revPBE gives ordered Ge0.5Si0.5O2 in F-43m, cubic a mean electron effective mass of 0.52 electron masses.